Calculated properties

At the LDA level, Ga₂ScYN₄ (space group P2/m) shows a volume per atom of 11 Å³/atom.